{"compound": "wurtzite AlAs", "space_group": "P63mc", "method": "GFN1-xTB (tight binding)", "ΔE relative to the ZB phase [meV per atom]": 0.26}
{"compound": "B1 P1", "space_group": "R-3m, rhombohedral", "method": "RPA@r2SCAN", "ΔE relative to the ZB phase [meV per atom]": 110.4}
{"compound": "Ga1 Sb1", "space_group": "R-3m, rhombohedral", "method": "MS2", "remark": "doubtful: it includes the strain energy of another functional's geometry", "ΔE relative to the ZB phase [meV per atom]": 82.78}
{"compound": "BeO", "space_group": "P42/mnm", "method": "MACE-MPA-0 (machine-learned potential)", "ΔE relative to the ZB phase [meV per atom]": 6.81}
{"compound": "wurtzite GaAs", "space_group": "P63mc, hexagonal", "method": "WC", "remark": "doubtful: it includes the strain energy of another functional's geometry", "ΔE relative to the ZB phase [meV per atom]": 10.78}
{"compound": "Be1 Se1", "space_group": "P63/mmc, hexagonal", "method": "r2SCAN+D3(BJ)", "ΔE relative to the ZB phase [meV per atom]": 542.8}
{"compound": "Mg1 Se1", "space_group": "R3m, rhombohedral", "method": "PBEsol+D3", "ΔE relative to the ZB phase [meV per atom]": -3.14}
{"compound": "InP", "space_group": "P42/mnm", "method": "GFN1-xTB (tight binding)", "ΔE relative to the ZB phase [meV per atom]": 86.32}